HSE06-D3(BJ)//r2SCAN+rVV10 with a CCSD(T) cluster correction run on F/α-cristobalite SiO2(101) at a coverage of 4.9 nm⁻², etch step (*O)2SiF2 + HF(g) + NH3(g) → (*O)SiF3 + *OH + NH3(g) (HF breaking the Si-O back bond, with NH3 as the proton's relay; once the site has reacted with 1 HF), 1.63 nm² cell (remark: r2SCAN+rVV10 missed its lab check on barriers; a barrierless path may exist; a higher saddle may lie on the way; the saddle covers only a later part of the step) finished: activation energy relative to the start of the reaction path = 0.17 eV, transition-state energy relative to the separated reactants = -0.79 eV, maximum energy increase from any state to any later state along the reaction path, counting desorption = 0.77 eV